Calculated properties

Within HSE06 (partly with r²SCAN force constants) + T-matrix and Boltzmann transport, Au on C's site in 4H-SiC in P63mc (4H polytype, hexagonal (h) C site, charge +1, no free-carrier scattering, 1e20 defects/cm³, averaged over directions) (remark: the same calculation in r2SCAN missed its lab check on dopants that give free carriers; the defect's scattering is probably a little low; from a small supercell, whose images affect the defect strongly) is found to have a lattice thermal conductivity (T = 300 K, boundary mean free path Λb = 20 nm) of 22.3 W/(m K), a lattice thermal conductivity (T = 300 K, boundary mean free path Λb = 100 nm) of 41.5 W/(m K) and a lattice thermal conductivity (T = 300 K, boundary mean free path Λb = 1000 nm) of 58.6 W/(m K).